Relaxed structures from a DFT study of Zr on Si's site at the 90° Shockley partial in Si (Fd-3m)

They can include metastable forms and reference structures, such as a clean host or a free molecule. Learned potentials proposed many of the starting structures, and made any amorphous part.

The defect in the dipole's cell (Si575Zr, charge +2), relaxed in r2SCAN:
576
Lattice="18.8433 -18.9121 -0.0004 21.0148 18.9121 -0.0003 0 0 15.3992" pbc="T T T"
Si 16.451 -13 0.042
Si 23.085 -12.995 0.046
Si 18.668 -12.211 0.037
Si 25.26 -12.16 0.039
Si 11.927 -9.867 0.027
Si 7.481 -6.667 0.047
Si 9.71 -5.797 0.044
Si 30.712 5.767 0.04
Si 32.943 6.642 0.042
Si 28.499 9.844 0.027
Si 21.757 12.21 0.036
Si 17.334 13.014 0.029
Si 23.975 12.992 0.046
Si 21.013 -16.157 0.099
Si 16.552 -15.361 0.081
Si 9.7 -3.38 0.066
Si 31.769 -2.857 0.098
Si 5.075 -2.755 0.106
Si 35.351 2.741 0.09
Si 8.655 2.897 0.129
Si 30.701 3.344 0.053
Si 4.35 3.563 0.101
Si 17.219 15.365 0.072
Si 23.874 15.353 0.088
Si 19.408 16.16 0.083
Si 37.916 -0.397 0.158
Si 2.493 0.398 0.188
Si 35.637 0.384 0.193
Si 4.75 -0.398 0.258
Si 31.287 -0.593 0.531
Si 9.1 0.619 0.53
Si 11.367 0.63 1.424
Si 29.026 -0.613 1.464
Si 15.743 -0.395 1.695
Si 26.421 -3.593 1.825
Si 13.149 -3.478 1.824
Si 19.888 -3.543 1.838
Si 28.633 -2.899 1.806
Si 15.446 -2.742 1.822
Si 22.12 -2.74 1.835
Si 22.373 -0.387 1.791
Si 18.003 0.399 1.762
Si 24.614 0.412 1.763
Si 18.285 2.752 1.818
Si 24.958 2.753 1.841
Si 11.782 2.914 1.782
Si 20.522 3.55 1.832
Si 13.995 3.605 1.801
Si 14.054 5.946 1.842
Si 15.292 -9.844 1.926
Si 21.944 -9.848 1.92
Si 28.522 -9.796 1.87
Si 17.522 -9.06 1.917
Si 24.14 -9.042 1.912
Si 30.737 -6.784 1.867
Si 17.554 -6.695 1.878
Si 24.158 -6.698 1.876
Si 13.084 -5.86 1.878
Si 19.784 -5.905 1.873
Si 26.364 -5.929 1.854
Si 27.256 3.496 1.853
Si 20.633 5.91 1.869
Si 27.333 5.869 1.892
Si 16.255 6.729 1.856
Si 22.866 6.697 1.88
Si 9.691 6.801 1.862
Si 16.269 9.083 1.887
Si 22.902 9.061 1.917
Si 11.906 9.814 1.869
Si 25.135 9.84 1.928
Si 18.476 9.86 1.911
Si 18.434 12.217 1.949
Si 17.694 -16.149 2.011
Si 19.896 -15.357 2.013
Si 13.09 -13.025 1.973
Si 19.784 -12.999 1.968
Si 15.316 -12.216 1.961
Si 21.984 -12.204 1.963
Si 10.816 -9.036 1.953
Si 10.829 -6.63 1.957
Si 32.913 -5.961 1.953
Si 6.326 -5.896 1.977
Si 32.848 -3.632 2.011
Si 6.253 -3.523 2.016
Si 34.985 -2.758 2.019
Si 8.474 -2.655 2.027
Si 31.954 2.651 2.012
Si 5.448 2.764 2.035
Si 34.177 3.516 2
Si 7.577 3.66 2.041
Si 7.511 5.991 1.971
Si 29.595 6.619 1.953
Si 29.613 9.024 1.954
Si 25.113 12.211 1.964
Si 20.639 13.002 1.962
Si 20.526 15.36 2.003
Si 22.732 16.146 2.016
Si 1.405 -0.406 2.095
Si 39.002 0.4 2.079
Si 34.61 -0.413 2.17
Si 5.824 0.417 2.201
Si 8.1 -0.317 2.388
Si 32.331 0.322 2.372
Si 12.377 -0.305 3.42
Si 28.039 0.317 3.465
Si 25.745 -0.397 3.629
Si 14.669 0.41 3.595
Si 29.645 -3.74 3.75
Si 25.418 -2.74 3.74
Si 12.027 -2.649 3.741
Si 19.07 -0.396 3.703
Si 21.319 0.411 3.72
Si 14.999 2.756 3.72
Si 17.218 3.553 3.744
Si 10.778 3.759 3.733
Si 18.637 -9.843 3.847
Si 25.227 -9.824 3.842
Si 14.169 -9.052 3.847
Si 20.852 -9.051 3.84
Si 27.424 -9.046 3.796
Si 14.197 -6.671 3.808
Si 20.881 -6.69 3.802
Si 27.425 -6.727 3.782
Si 29.644 -6.044 3.779
Si 16.449 -5.904 3.798
Si 23.096 -5.888 3.795
Si 16.547 -3.539 3.755
Si 23.197 -3.53 3.76
Si 18.804 -2.75 3.758
Si 28.397 2.658 3.754
Si 21.604 2.763 3.761
Si 23.864 3.552 3.77
Si 17.319 5.916 3.782
Si 23.97 5.914 3.806
Si 10.782 6.064 3.777
Si 13.001 6.746 3.774
Si 19.539 6.7 3.796
Si 26.223 6.68 3.819
Si 13.001 9.067 3.797
Si 19.571 9.06 3.831
Si 15.197 9.85 3.831
Si 21.789 9.846 3.845
Si 21.017 -16.156 3.942
Si 16.561 -15.353 3.928
Si 16.457 -12.992 3.89
Si 23.086 -12.994 3.894
Si 18.673 -12.206 3.887
Si 25.26 -12.159 3.888
Si 11.931 -9.854 3.878
Si 7.48 -6.662 3.899
Si 9.71 -5.795 3.895
Si 9.7 -3.379 3.917
Si 35.361 2.755 3.936
Si 30.729 3.384 3.903
Si 4.352 3.564 3.948
Si 30.72 5.795 3.889
Si 32.951 6.66 3.892
Si 26.257 9.057 3.854
Si 28.498 9.851 3.879
Si 15.164 12.185 3.875
Si 21.757 12.208 3.881
Si 17.344 13.004 3.885
Si 23.976 12.989 3.893
Si 17.24 15.357 3.934
Si 23.875 15.351 3.932
Si 19.424 16.158 3.941
Si 31.775 -2.875 3.957
Si 5.075 -2.757 3.951
Si 37.95 -0.396 4.02
Si 2.503 0.399 4.015
Si 8.653 2.894 3.98
Si 4.754 -0.4 4.096
Si 35.688 0.399 4.069
Si 31.334 -0.601 4.362
Si 9.096 0.616 4.382
Si 29.08 -0.612 5.31
Si 11.363 0.629 5.276
Si 15.74 -0.394 5.548
Si 22.424 -0.385 5.628
Si 17.999 0.402 5.618
Si 24.693 0.402 5.585
Si 11.78 2.912 5.635
Si 28.522 -9.793 5.719
Si 30.736 -6.774 5.717
Si 17.559 -6.691 5.728
Si 24.166 -6.691 5.724
Si 13.085 -5.858 5.729
Si 19.79 -5.9 5.722
Si 26.372 -5.921 5.702
Si 26.434 -3.583 5.669
Si 13.148 -3.476 5.675
Si 19.898 -3.538 5.685
Si 28.65 -2.892 5.653
Si 15.446 -2.741 5.674
Si 22.133 -2.735 5.68
Si 24.977 2.749 5.684
Si 18.283 2.754 5.67
Si 27.277 3.484 5.685
Si 13.992 3.604 5.654
Si 20.52 3.552 5.688
Si 14.053 5.945 5.698
Si 20.63 5.913 5.722
Si 27.342 5.862 5.736
Si 16.256 6.721 5.717
Si 22.864 6.698 5.734
Si 9.69 6.802 5.712
Si 11.905 9.821 5.719
Si 13.098 -13.016 5.82
Si 19.792 -12.992 5.817
Si 15.324 -12.21 5.81
Si 21.991 -12.199 5.813
Si 15.296 -9.839 5.776
Si 21.949 -9.843 5.77
Si 17.527 -9.056 5.767
Si 10.817 -9.031 5.805
Si 24.145 -9.036 5.761
Si 10.829 -6.627 5.809
Si 32.917 -5.965 5.809
Si 6.323 -5.894 5.829
Si 7.511 5.992 5.821
Si 29.599 6.628 5.803
Si 29.613 9.031 5.805
Si 16.275 9.07 5.76
Si 22.9 9.063 5.77
Si 25.133 9.842 5.783
Si 18.481 9.851 5.762
Si 18.447 12.204 5.799
Si 25.111 12.214 5.817
Si 20.648 12.996 5.813
Si 17.712 -16.142 5.855
Si 19.909 -15.35 5.859
Si 32.853 -3.633 5.873
Si 6.25 -3.521 5.867
Si 34.993 -2.76 5.871
Si 8.471 -2.655 5.878
Si 1.451 -0.404 5.933
Si 39.076 0.415 5.906
Si 31.969 2.667 5.858
Si 5.445 2.764 5.886
Si 34.194 3.526 5.851
Si 7.574 3.66 5.891
Si 20.543 15.353 5.853
Si 22.745 16.144 5.864
Si 34.634 -0.412 6.025
Si 5.811 0.416 6.052
Si 8.091 -0.317 6.24
Si 32.347 0.337 6.207
Si 12.372 -0.307 7.271
Si 28.097 0.32 7.328
Si 14.663 0.408 7.446
Si 19.088 -0.396 7.546
Si 25.789 -0.4 7.484
Si 27.427 -9.04 7.646
Si 27.43 -6.72 7.631
Si 29.649 -6.031 7.633
Si 16.451 -5.903 7.647
Si 23.101 -5.884 7.644
Si 29.652 -3.724 7.607
Si 16.551 -3.538 7.604
Si 23.204 -3.526 7.607
Si 12.024 -2.65 7.591
Si 18.811 -2.749 7.606
Si 25.428 -2.738 7.586
Si 21.349 0.406 7.558
Si 28.419 2.661 7.596
Si 14.997 2.753 7.572
Si 21.614 2.759 7.609
Si 17.217 3.548 7.597
Si 23.879 3.54 7.617
Si 10.777 3.763 7.584
Si 17.321 5.909 7.638
Si 10.781 6.069 7.628
Si 19.538 6.702 7.649
Si 12.999 6.756 7.626
Si 16.467 -12.985 7.738
Si 23.087 -12.992 7.745
Si 18.681 -12.2 7.736
Si 25.261 -12.156 7.739
Si 11.934 -9.854 7.728
Si 18.642 -9.838 7.697
Si 25.23 -9.821 7.692
Si 14.171 -9.052 7.697
Si 20.857 -9.047 7.69
Si 14.198 -6.67 7.658
Si 20.886 -6.686 7.651
Si 9.708 -5.795 7.745
Si 30.742 3.388 7.75
Si 30.727 5.798 7.735
Si 23.974 5.905 7.655
Si 26.229 6.665 7.667
Si 32.958 6.66 7.742
Si 26.259 9.049 7.704
Si 12.999 9.081 7.651
Si 19.572 9.062 7.687
Si 21.789 9.849 7.698
Si 15.192 9.869 7.691
Si 28.497 9.85 7.73
Si 15.156 12.213 7.747
Si 21.758 12.21 7.737
Si 17.352 12.991 7.728
Si 23.975 12.993 7.747
Si 21.015 -16.154 7.796
Si 16.582 -15.344 7.775
Si 7.479 -6.662 7.75
Si 9.698 -3.379 7.768
Si 31.791 -2.877 7.827
Si 5.076 -2.754 7.805
Si 38.038 -0.393 7.829
Si 35.824 0.424 7.84
Si 35.39 2.761 7.777
Si 8.652 2.897 7.83
Si 4.351 3.565 7.8
Si 17.255 15.336 7.773
Si 23.876 15.355 7.788
Si 19.436 16.153 7.783
Si 2.494 0.399 7.882
Si 4.749 -0.397 7.956
Si 31.399 -0.588 8.216
Si 9.092 0.618 8.231
Si 11.36 0.629 9.125
Si 29.107 -0.628 9.199
Si 15.742 -0.395 9.393
Si 24.713 0.39 9.438
Si 26.432 -3.585 9.516
Si 13.148 -3.478 9.524
Si 19.9 -3.539 9.534
Si 28.647 -2.903 9.523
Si 15.446 -2.743 9.521
Si 22.138 -2.738 9.53
Si 22.433 -0.39 9.479
Si 18.002 0.398 9.458
Si 24.988 2.739 9.539
Si 18.285 2.75 9.518
Si 11.778 2.912 9.483
Si 27.293 3.461 9.53
Si 13.991 3.604 9.502
Si 20.522 3.55 9.532
Si 14.053 5.945 9.545
Si 15.295 -9.844 9.625
Si 21.949 -9.844 9.621
Si 28.525 -9.781 9.571
Si 17.526 -9.059 9.617
Si 24.146 -9.036 9.612
Si 17.558 -6.693 9.577
Si 24.166 -6.692 9.574
Si 30.739 -6.745 9.58
Si 13.084 -5.86 9.578
Si 19.79 -5.902 9.571
Si 26.373 -5.92 9.552
Si 27.344 5.847 9.59
Si 20.632 5.912 9.57
Si 29.597 6.621 9.645
Si 16.256 6.721 9.566
Si 22.866 6.697 9.58
Si 9.691 6.812 9.563
Si 16.275 9.071 9.608
Si 22.902 9.062 9.619
Si 11.906 9.845 9.573
Si 25.134 9.842 9.63
Si 18.479 9.858 9.616
Si 17.704 -16.146 9.713
Si 19.905 -15.353 9.714
Si 13.101 -13.031 9.668
Si 19.789 -12.995 9.669
Si 15.326 -12.217 9.659
Si 21.989 -12.2 9.664
Si 10.818 -9.034 9.654
Si 10.829 -6.628 9.659
Si 6.324 -5.893 9.68
Si 32.907 -5.896 9.677
Si 6.25 -3.52 9.719
Si 34.998 -2.804 9.7
Si 8.471 -2.654 9.729
Si 32.018 2.599 9.653
Si 5.446 2.767 9.737
Si 34.217 3.506 9.705
Si 7.576 3.664 9.742
Si 7.513 5.997 9.671
Si 29.614 9.028 9.656
Si 18.442 12.213 9.658
Si 25.112 12.214 9.666
Si 20.645 13.001 9.666
Si 20.539 15.359 9.71
Si 22.741 16.149 9.72
Si 32.795 -3.547 9.811
Si 1.425 -0.402 9.804
Si 34.896 -0.447 9.781
Si 39.033 0.406 9.793
Si 32.719 0.278 9.886
Si 5.814 0.418 9.905
Si 8.092 -0.316 10.091
Si 12.374 -0.307 11.118
Si 28.03 0.261 11.223
Si 14.667 0.408 11.293
Si 12.025 -2.65 11.441
Si 25.742 -0.452 11.366
Si 19.078 -0.398 11.389
Si 21.333 0.407 11.394
Si 14.998 2.754 11.419
Si 17.218 3.547 11.444
Si 10.777 3.763 11.433
Si 18.635 -9.846 11.548
Si 25.238 -9.809 11.542
Si 14.167 -9.061 11.546
Si 20.85 -9.054 11.54
Si 27.436 -9.015 11.496
Si 14.195 -6.676 11.507
Si 20.879 -6.694 11.502
Si 27.447 -6.687 11.484
Si 29.662 -5.955 11.486
Si 16.448 -5.908 11.496
Si 23.094 -5.897 11.495
Si 29.721 -3.628 11.474
Si 16.548 -3.542 11.452
Si 23.192 -3.542 11.461
Si 18.808 -2.753 11.453
Si 25.423 -2.786 11.452
Si 28.401 2.617 11.458
Si 21.611 2.759 11.454
Si 23.874 3.543 11.459
Si 17.322 5.908 11.486
Si 23.973 5.907 11.501
Si 10.781 6.069 11.476
Si 19.539 6.701 11.497
Si 26.227 6.668 11.512
Si 12.999 6.753 11.472
Si 13 9.076 11.494
Si 19.572 9.062 11.536
Si 21.789 9.848 11.547
Si 15.191 9.869 11.534
Si 21.016 -16.153 11.649
Si 16.568 -15.358 11.632
Si 16.455 -12.997 11.593
Si 23.09 -12.988 11.596
Si 18.672 -12.209 11.588
Si 25.266 -12.147 11.588
Si 11.929 -9.864 11.577
Si 7.479 -6.663 11.6
Si 9.709 -5.796 11.595
Si 9.699 -3.379 11.617
Si 31.699 -2.386 11.595
Zr 30.785 0.475 11.593
Si 35.375 2.733 11.639
Si 30.774 3.359 11.587
Si 30.722 5.792 11.577
Si 32.959 6.642 11.59
Si 26.259 9.051 11.55
Si 28.497 9.849 11.58
Si 15.149 12.211 11.582
Si 21.758 12.211 11.586
Si 17.341 13.006 11.588
Si 23.976 12.993 11.596
Si 17.239 15.358 11.639
Si 23.875 15.355 11.639
Si 19.425 16.158 11.642
Si 5.075 -2.754 11.656
Si 37.971 -0.395 11.737
Si 2.493 0.4 11.737
Si 8.653 2.897 11.68
Si 4.353 3.568 11.651
Si 4.748 -0.397 11.807
Si 35.714 0.384 11.791
Si 9.095 0.618 12.081
Si 11.364 0.629 12.974
Si 15.742 -0.396 13.242
Si 29.01 -0.598 13.267
Si 22.397 -0.392 13.316
Si 18.003 0.397 13.307
Si 24.656 0.398 13.289
Si 11.78 2.913 13.332
Si 28.524 -9.783 13.416
Si 30.733 -6.756 13.404
Si 17.551 -6.7 13.427
Si 24.158 -6.701 13.427
Si 13.084 -5.862 13.427
Si 19.784 -5.908 13.421
Si 26.362 -5.933 13.409
Si 26.428 -3.602 13.395
Si 13.148 -3.479 13.373
Si 19.891 -3.545 13.384
Si 32.754 -3.475 13.448
Si 28.632 -2.896 13.389
Si 15.446 -2.744 13.37
Si 22.126 -2.744 13.38
Si 18.285 2.75 13.366
Si 24.972 2.742 13.379
Si 20.522 3.55 13.38
Si 27.277 3.466 13.395
Si 13.993 3.603 13.351
Si 27.339 5.849 13.428
Si 14.054 5.944 13.392
Si 20.633 5.911 13.419
Si 16.257 6.721 13.413
Si 22.866 6.698 13.429
Si 9.691 6.811 13.41
Si 11.906 9.836 13.412
Si 13.077 -13.059 13.523
Si 19.786 -12.998 13.519
Si 15.306 -12.235 13.511
Si 21.986 -12.204 13.514
Si 15.285 -9.857 13.476
Si 21.944 -9.849 13.47
Si 17.517 -9.068 13.467
Si 10.816 -9.039 13.503
Si 24.141 -9.043 13.462
Si 10.829 -6.631 13.507
Si 6.324 -5.894 13.529
Si 32.876 -5.848 13.465
Si 34.172 3.468 13.544
Si 7.513 5.996 13.52
Si 29.597 6.606 13.505
Si 29.615 9.018 13.5
Si 16.274 9.071 13.451
Si 22.902 9.062 13.467
Si 25.134 9.842 13.478
Si 18.478 9.859 13.464
Si 18.44 12.215 13.506
Si 25.112 12.214 13.515
Si 20.643 13 13.516
Si 17.7 -16.148 13.567
Si 19.901 -15.356 13.565
Si 6.25 -3.52 13.568
Si 34.954 -2.751 13.555
Si 8.472 -2.654 13.578
Si 31.947 2.573 13.582
Si 5.447 2.766 13.587
Si 7.576 3.663 13.591
Si 20.534 15.358 13.56
Si 22.738 16.147 13.57
Si 1.424 -0.404 13.657
Si 34.526 -0.419 13.686
Si 39.034 0.405 13.654
Si 32.157 0.17 13.835
Si 5.815 0.418 13.756
Si 8.094 -0.316 13.941
Si 12.377 -0.307 14.968
Si 27.877 0.331 15.092
Si 14.669 0.407 15.143
Si 19.075 -0.398 15.241
Si 25.644 -0.407 15.231
Si 27.424 -9.048 15.347
Si 27.423 -6.731 15.335
Si 29.644 -6.053 15.333
Si 16.447 -5.908 15.346
Si 23.088 -5.896 15.345
Si 29.647 -3.753 15.316
Si 16.547 -3.542 15.303
Si 23.181 -3.54 15.314
Si 18.806 -2.753 15.305
Si 25.396 -2.756 15.3
Si 12.027 -2.651 15.29
Si 21.329 0.407 15.251
Si 28.36 2.65 15.33
Si 14.999 2.754 15.269
Si 21.608 2.759 15.304
Si 17.219 3.547 15.293
Si 23.87 3.545 15.31
Si 10.78 3.764 15.281
Si 17.322 5.908 15.333
Si 23.973 5.908 15.35
Si 10.783 6.07 15.324
Si 19.54 6.701 15.346
Si 13.001 6.755 15.319
Si 12.999 9.078 15.338
Si 18.633 -9.849 15.397
Si 25.226 -9.826 15.392
Si 14.164 -9.06 15.396
Si 20.848 -9.056 15.389
Si 14.195 -6.676 15.357
Si 20.875 -6.696 15.352
Si 26.228 6.667 15.361
Si 26.259 9.049 15.397
Si 19.572 9.062 15.384
Si 21.789 9.848 15.396
Si 15.184 9.891 15.362
Si 15.135 12.242 15.386
